First-principles data

Within DFT-r2SCAN, SnPt2Se3 (space group P-3m1, no. 164) is found to have a formation energy of -0.4 eV/atom. D019 InNi3 was studied in DFT-r2SCAN, where its states at the Fermi level per eV per atom of its element (Ni 3d) equals 0.73, its states at the Fermi level per eV per atom of its element (In 5s) equals 0.048 and its states at the Fermi level per eV per atom of its element (In 5p) equals 0.17. RbKSnSe3 (space group P-1) was studied in r²SCAN+rVV10, where its theoretical band gap equals 2.1 eV. Rh4Ba3Sb4 (space group Immm, no. 71) was studied in r²SCAN+rVV10, where its electrons per atom (filled shells, Sb 5p) equals 3.7 and its band centre from the Fermi level (filled shells, Sb 5p) equals -3.11 eV. Within DFT-r2SCAN, Ga2Cu2MgSr (space group P-3m1, no. 164) is found to have an interband ε2 (0.5 eV) of 17, an interband ε2 (0.75 eV) of 30, an interband ε2 (1 eV) of 26, an interband ε2 (1.25 eV) of 12, an interband ε2 (1.5 eV) of 13 and an interband ε2 (2 eV) of 19. Within DFT-r2SCAN, Sc3TiP4 (space group Cmmm) is found to have a permittivity at 633 nm (ε1) of 8.5 and a permittivity at 633 nm (ε2) of 13. Within DFT-r2SCAN, WMoRh6 (space group P-6m2) is found to have an interband ε2 (3 eV) of 36 and an interband ε2 (5 eV) of 8.9. Within DFT-r2SCAN, Cu (space group P6/mmm, no. 191) is found to have an interband ε2 (0.5 eV) of 20, an interband ε2 (0.75 eV) of 44, an interband ε2 (1 eV) of 18, an interband ε2 (1.25 eV) of 7.6, an interband ε2 (1.5 eV) of 5.3 and an interband ε2 (2 eV) of 13.